Simulation summary

fluorite CoSi2 Σ17 (1 -5 5)/(-7 -1 1) asymmetric 61.9° grain boundary doped with interstitial oxygen, site 11 of 77, sorted from most to least stable with an ML potential, 0.99 solute atoms nm⁻² | RPBE (remark: not checked against measurements; may depend on the cell's size) | energy of segregation from the most favourable site in bulk CoSi2 (negative if exothermic): -0.54 eV